Calculated properties

Ta2Fe2MoNi in C2/m was studied in DFT-PBEsol, where its energy of mixing ΔE_mix (reference states: Ta2Fe3Ni and Ta2Mo3Ni, both in space group R-3m) equals 15.85 meV per atom, its Poisson's ratio ν_H in the Hill approximation equals 0.311, its v_L (polycrystal) equals 5.565 km s⁻¹, its S-wave velocity of the polycrystalline material equals 2.914 km s⁻¹ and its θ_D from the mean sound velocity equals 408.3 K.